Simulation summary

We ran RPBE//rev-vdW-DF2 on the SiH3CH3 adsorbate on the NiSi(111) slab with mixed Ni–Si termination and a pre-existing adlayer of 2.6 PF3 units per nm² (cell cross-section 1.16 nm^2) (remark: the same calculation in rev-vdW-DF2 missed its lab check on clean surfaces) and found that its adsorption energy, with more negative values meaning stronger binding is 0.36 eV and its coverage-induced change in adsorption energy from the clean surface (positive if weaker) is 0.21 eV.
We ran RPBE-D3//r²SCAN+rVV10 on pyridine adsorbed on amorphous Si3N4 with 4.3 F and 4.3 NH per nm² (molecular adsorption, coverage 0.86 nm⁻²) (remark: not checked against measurements; one small patch, and a learned potential made the glass; the surface is metastable, as it has a lower form) and found that its Ead (negative values indicate attraction to the surface) is -0.87 eV.
We ran ωB97M-V//r²SCAN+rVV10 on WCl5 adsorbed on hydroxylated wurtzite ZnO(0001), with 5.6 bridging OH per nm² (coverage 0.92 per nm², intact) (remark: not checked against measurements; the slab has an unscreened polarization field; at best metastable, as a reacted form is lower in r2SCAN+rVV10; a bond of the surface opens) and found that its Ead (negative values indicate attraction to the surface) is -4.82 eV.
When Si2H6/NiSi2(111) (Si termination, CH2CHCH2 precoverage 5.2 nm⁻²) (cell cross-section 1.15 nm^2) is calculated with RPBE//rev-vdW-DF2 (remark: the same calculation in rev-vdW-DF2 missed its lab check on clean surfaces; the surface itself rearranges; the layer rearranges into a lower form than its reference; the search may have missed a lower arrangement of the layer), the adsorption energy, with more negative values meaning stronger binding is 0.23 eV and the coverage-induced change in adsorption energy from the clean surface (positive if weaker) is 0.03 eV.
We ran HSE06-D3//r²SCAN+rVV10 on hydroxylated anatase TiO2(001) (4.7 terminal OH per nm²) with adsorbed CF (molecular adsorption, coverage 0.78 nm⁻²) (remark: not checked against measurements; the program warned about an electronic state; a self-trapped state could be lower; the gap nearly closes, so it's sensitive to the cell and method; the real surface's reconstruction is left out; at best metastable, as a reacted form is lower in r2SCAN+rVV10; a bond of the surface opens) and found that its Ead (negative values indicate attraction to the surface) is -3.00 eV.
We ran r²SCAN+rVV10 on Hf(NEtMe)4 adsorbed on bare Pd(111) (coverage 0.61 per nm², intact) (remark: this method missed its lab check) and found that its Ead (negative values indicate attraction to the surface) is -3.73 eV.
When Al(N(CH3)2)3 adsorbed on Al/Sc-terminated Al3Sc(111) precovered with 3.4 N(CH3)2 per nm² (cell cross-section 2.03 nm^2) is calculated with r²SCAN+rVV10//rev-vdW-DF2 (remark: the same calculation in rev-vdW-DF2 missed its lab check on clean surfaces), the adsorption energy, with more negative values meaning stronger binding is -0.62 eV.
When the AlCl3 adsorbate on the CoAl(110) slab with mixed Al–Co termination and a pre-existing adlayer of 3.3 PF3 units per nm² (cell cross-section 0.91 nm^2) is calculated with RPBE//rev-vdW-DF2 (remark: the same calculation in rev-vdW-DF2 missed its lab check on clean surfaces), the adsorption energy, with more negative values meaning stronger binding is -0.24 eV.